* HfCoSi (space group F-43m): GGA-PBEsol density of states within about 0.2 eV of the Fermi level 1.445 states/eV per atom, mean Fermi velocity 1.724 10⁵ m/s, spin polarisation near the Fermi level -24.89 %, shear modulus (Hill average) 50.20 GPa, Young's modulus (Hill average) 136.8 GPa, elastic constant C11 265.5 GPa
* Ir-Al compound IrAl2 (space group P4/mmm): MACE-MPA-0 (machine-learned potential) (remark: without LO-TO splitting) highest zone-center phonon frequency 362 cm⁻¹
* alpha-Ti (space group P63/mmc), +5.4% shear strain between [0001] and [1-100]: GGA-PBE density of states within about 0.2 eV of the Fermi level 1.127 states/eV per atom, mean Fermi velocity 2.601 10⁵ m/s, energy relative to the unstrained cell 7.527 meV/atom, shear stress 2.362 GPa
* strontium manganese rhenium antimonide (Sr2MnReSb4) (space group I-4m2), lattice parameters set to Sr2MnReBi4 values: GGA-PBE mean distance to the nearest neighbour 3.028 Å, mean distance from the Sb site to its first shell of neighbours 3.138 Å
* lanthanum yttrium oxide (LaY3O6) (space group Cm), +0.8% [001] uniaxial strain: DFT-LDA theoretical band gap 3.93 eV
* CdPbPF (space group P-6m2): PET-MAD-S 1.6 (machine-learned potential) (remark: without LO-TO splitting) highest zone-center phonon frequency 379 cm⁻¹
* barium calcium cadmium oxide (BaCaCd2O4) (space group P4/mmm): GGA-PBE density of states within about 0.2 eV of the Fermi level 0.098 states/eV per atom
* tungsten(VI) oxide (space group Cmcm), [001], [100] shear strain component = +3%: GGA-PBE energy relative to the unstrained cell 2.591 meV/atom, shear stress 1.913 GPa